Calculated properties

In experiments on CdS (P63mc), the band gap is 2.4 eV (295 K). At the PBE0@PBE level, wurtzite CdS shows a calculated VBM–CBM gap of 2.83 eV.
In the lab, NbC (Fm-3m) shows a = 4.469 Å (NaCl type, 293 K) and a density of 7.82 g/cm³ (cubic, 298 K). At the PBEsol level, rock-salt NbC in Fm-3m shows an a-axis length of 4.450 Å, a density ρ of 7.907 g cm⁻³, a mean nearest-neighbor separation of 2.225 Å and a mean C–neighbor distance (6 nearest neighbors) of 2.225 Å.
At the r2SCAN level, rhombohedral Cd3GeS4 in R3m (remark: doubtful: it includes the strain energy of another functional's geometry) shows an E_f of -0.58 eV/atom.
According to RPBE+D3, a sheet of BiSbSe2Te has an electron affinity (EA) of 4.49 eV.
According to PBEsol, cubic CdZn3O4 in Pm-3m has an aggregate shear-wave velocity VS of 2.893 km/s and a Debye temperature derived from elastic moduli of 438.5 K.
At the PBEsol level, the (110) tetragonal InAlN2 surface in P4/mmm (6.6 Å film) shows an electron affinity (EA) of 3.50 eV.
At the PBE+D3(BJ) level, a sheet of MoSTe in R3m (3 layers) (remark: doubtful) shows a workfunction of 3.37 eV.
According to PET-MAD-S 1.6 (machine-learned potential), monoclinic In3PAsSb in Cm (remark: without LO-TO splitting) has a highest-frequency Γ mode without LO–TO splitting of 303 cm-1.
At the SCAN level, the (001) surface of NaSbO2 in C2/c (8.7 Å film) shows an electron affinity (EA) of 2.64 eV.
According to PBEsol, the (010) orthorhombic CoFeB2 surface in Pmc2_1 (7.8 Å film) has a total magnetic moment per atom of 0.46 μB/atom.
Experiment gives bulk CuLaOSe (P4/nmm) a band gap of 2.8 eV (direct). According to r2SCAN+D4, the (100) tetragonal CuLaOSe surface in P4/nmm (6.0 Å film) has a calculated VBM–CBM gap of 1.20 eV.
At the PBEsol level, the (11-20) surface of Ga2PSb in P3m1 (4.1 Å film) shows a VBM depth below vacuum of 5.37 eV.
According to r2SCAN+rVV10, a sheet of NiPS4 in C2/m (1 layer) (remark: doubtful: differences from other cells or methods may come from unequal k-meshes, smearings or other settings) has a spin polarisation near the Fermi level of 99.85 %.
At the PBEsol level, neutral V_S (site 1 of 2) in a sheet of Ga4TeSeS2 (32-atom cell) (remark: doubtful) shows a VBM depth below vacuum of 5.58 eV.
At the PBEsol level, W3Ge2Si4 in C2/m shows a polycrystalline shear modulus in the Voigt-Reuss-Hill approximation of 182.4 GPa and an E_VRH of 428.0 GPa.
At the r2SCAN+D3(BJ) level, a sheet of HfTaTe4 in P2/m (1 layer) shows an E_f of -0.55 eV/atom.
At the MACE-MPA-0 (machine-learned potential) level, the (001) eta-Sn4Au surface in Ccce (13.0 Å film) shows an E_surf of 0.38 J m⁻².
According to PBE, the (111) L12 Ni3Cu surface (4.0 Å film) has a DOS within ~0.2 eV of EF of 1.339 states/eV per atom, a spin polarisation near the Fermi level of -67.49 % and a largest local spin magnetic moment μ_spin of 0.587 Bohr magnetons.
According to PBE, the (110) c-BP surface (11.3 Å film) has an electron affinity (EA) of 5.30 eV.
At the HSE06 level, Ga_Sn in LiNbO3-type SnMnO3 (1 in 8) shows a net spin magnetisation per cell of 1 Bohr magnetons and a largest local spin magnetic moment μ_spin of 4.109 Bohr magnetons.
At the SevenNet-l3i5 (machine-learned potential) level, a 2D sheet of W3NbTe2S2Se4 shows a mixing energy relative to isostructural NbW3S4Se4 and NbW3Te4Se4 sheets of 7.775 meV atom⁻¹.
According to PET-OMat-S (machine-learned potential), Y_Zr in trigonal PtZrS2Se2 in P3m1 (1 in 4) (remark: doubtful: it includes the strain energy of another functional's geometry) has a substitution energy E_sub of -0.02 eV.
At the PBE level, Al_Si in diamond cubic Si in Fd-3m (1 in 32) (remark: doubtful) shows a substitution energy E_sub of 0.81 eV.
At the LDA level, the (110) zinc-blende BiIn surface (4.7 Å film) shows an E_surf of 0.36 J m⁻².